crystal, space group, system, theory, result
ordered Ga0.5Al0.5P0.25Sb0.25As0.5, "Fmm2, #42", -, GFN1-xTB (tight binding), "polycrystalline shear modulus in the Voigt-Reuss-Hill approximation 25.70 GPa; Hill-averaged Young's modulus 67.96 GPa; frequency of the highest optical mode at Γ in the computed cell 389.3 1/cm; Poisson's ratio from the Hill-averaged bulk and shear moduli 0.322; theoretical Vickers hardness (H_v, empirical model) 3.881 GPa; v_L (polycrystal) 4.722 km s⁻¹"
Fe2Pb2OS2F2, "I4/mmm, #139", at a pressure of 6 GPa, r²SCAN, c-axis lattice parameter 17.94 Å; volumetric mass density 7.680 g/cc; average nearest-neighbor distance 2.329 Å